Simulation summary

rutile SnO₂, missing oxygen atom (v(O)), in the q = +2 charge state / r²SCAN (remark: such values missed their lab check, which had only other elements) / initial-state ΔE_B(Sn 3d), defective minus perfect crystal, for a single atom 2.3 Å from the defect centre (lower signed value of 2 site types there): 1.14 eV / tin 3d initial-state chemical shift in binding energy, referenced to the perfect lattice and averaged over the 2 atoms in the higher-valued of 2 distinct sets lying 2.3 Å from the centre of the defect: 1.24 eV